DFT results

the gas-phase dissociation Ir(C4H6) → Ir + 1,3-C4H6, ligand: butadiene by ωB97M-V//ωB97X-D3(BJ) (remark: not checked against measurements; includes a large, rough spin-orbit shift) => energy required to break the bond at T = 0 K 2.00 eV
reaction Rh(SiH3)(CO)(g) → Rh(CO)(g) + SiH3(g) by r²SCAN-D4//ωB97X-D3(BJ) (remark: not checked against measurements) => energy required to break the bond at T = 0 K 2.97 eV
vapor-phase elimination of atomic O from BiOF to give BiF by CCSD(T)//ωB97X-D3(BJ) (remark: not checked against measurements) => energy required to break the bond at T = 0 K 3.70 eV
reaction Cr(PF3)3(g) → Cr(PF3)2(g) + PF3(g) by r²SCAN-D4//ωB97X-D3(BJ) (remark: not checked against measurements; a ground state's spin is unsure) => energy required to break the bond at T = 0 K 1.32 eV
gas-phase dissociation SiCpMe3 → SiMe3 + Cp by r²SCAN-D4//ωB97X-D3(BJ) (remark: not checked against measurements) => energy required to break the bond at T = 0 K 2.96 eV
gas-phase dissociation MoO2Cl(NMe2) → MoO2Cl + NMe2 by ωB97M-V//ωB97X-D3(BJ) (remark: not checked against measurements) => energy required to break the bond at T = 0 K 3.54 eV
gas-phase dissociation GaMe(iPr) → Ga(iPr) + CH3 by ωB97M-V//ωB97X-D3(BJ) (remark: not checked against measurements) => energy required to break the bond at T = 0 K 1.43 eV
vapor-phase elimination of atomic O from OsOF to give OsF by CCSD(T)//ωB97X-D3(BJ) (remark: not checked against measurements; some of this molecule's thresholds have a large triples correction; includes a large, rough spin-orbit shift) => energy required to break the bond at T = 0 K 6.06 eV
vapor-phase elimination of atomic Br from InHBr to give InH by B2GP-PLYP-D3(BJ)//ωB97X-D3(BJ) (remark: not checked against measurements) => energy required to break the bond at T = 0 K 2.20 eV
gas-phase dissociation Zr(OtBu)2 → Zr(OtBu) + OtBu by r²SCAN-D4//ωB97X-D3(BJ) (remark: not checked against measurements) => energy required to break the bond at T = 0 K 5.00 eV
reaction Mo(OH)2(g) → Mo(OH)(g) + OH(g) by PBE0-D3(BJ)//ωB97X-D3(BJ) (remark: not checked against measurements) => energy required to break the bond at T = 0 K 4.16 eV
vapor-phase elimination of atomic Cl from TaClBr4 to give TaBr4 by ωB97M-V//ωB97X-D3(BJ) (remark: not checked against measurements) => energy required to break the bond at T = 0 K 3.40 eV
gas-phase dissociation EtCOMe → CH3CO + C2H5, parent molecule: 2-butanone by PBE0-D3(BJ)//ωB97X-D3(BJ) (remark: not checked against measurements) => energy required to break the bond at T = 0 K 3.43 eV
InBr → In + Br (gas phase) by CCSD(T)//ωB97X-D3(BJ) (remark: not checked against measurements) => energy required to break the bond at T = 0 K 3.82 eV
gas-phase dissociation SnMe → Sn + CH3 by PBE0-D3(BJ)//ωB97X-D3(BJ) (remark: not checked against measurements; an atom's spin-orbit lowering may be too small) => energy required to break the bond at T = 0 K 2.23 eV
vapor-phase elimination of atomic Cl from GaCl(OH)2 to give Ga(OH)2 by CCSD(T)//ωB97X-D3(BJ) (remark: not checked against measurements) => energy required to break the bond at T = 0 K 4.32 eV